Computed values

Crystal, Symmetry, System, Method, Remark, Result
InP, -, "gold dopant on an indium site, in the q = -2 charge state", r²SCAN, -, Au displacement from the ideal lattice site 0.00 angstrom
clean W(110) surface, -, "reaction MoF6 → MoF5* + F* at a full inhibitor layer of acetic acid (bound by AcOH → C2H3O2* + ½ H2; 7.4 per nm²), less one molecule per cell,, 1.48 nm² surface unit cell, gas-phase pressure of 10 Pa", transition-state theory on r²SCAN+rVV10, "not checked against measurements; a product has no bond to the surface, and might desorb; each molecule is taken to wait as the bound ion; with estimated vibrations", log10 of the reverse rate constant in s⁻¹ at 400 °C 2.7
Sc + Nb system (two neutral atoms in free space), -, lowest-energy spin-unrestricted solution found, scalar-relativistic Hartree-Fock, unlike r2SCAN's, 2M_S at R = 1.2 Å 2; 2M_S at R = 1.3 Å 2; 2M_S at R = 1.4 Å 2; 2M_S at R = 1.5 Å 2; 2M_S at R = 1.6 Å 2; 2M_S at R = 1.8 Å 2
In3AlAs4, P-43m, "P on Al's site, an ordered alloy, in the growth that favours it most, with chemical potentials relative to the elements of -0.24 eV for P and -1.22 eV for Al", r²SCAN+rVV10 with HSE06 band edges, not checked against measurements, formation energy E_f of the defect with charge +2 for a Fermi level at the top of the valence band 0.68 eV; formation energy E_f of the defect with charge +1 for a Fermi level at the top of the valence band 1.26 eV; formation energy E_f of the defect with charge 0 for a Fermi level at the top of the valence band 2.15 eV; formation energy E_f of the defect with charge -1 for a Fermi level at the top of the valence band 3.65 eV; formation energy for EF in the middle of the band gap 1.71 eV